Simulation summary

Compound  Symmetry  Theory  Density-of-states mass of conduction electrons [m_0]  Effective DOS Nc (T = 300 K) [cm^-3]  Energy separation to the next conduction band of the same spin [eV]  Hole effective mass [m_0]  m*_DOS,h [m_0]  Effective DOS Nv (T = 300 K) [cm^-3]
lithium scandium neptunium sulfide Li₂Sc₂NpS₆  C2/m  r²SCAN  6.5  4.1e+20  0.02  10  10  8.3e+20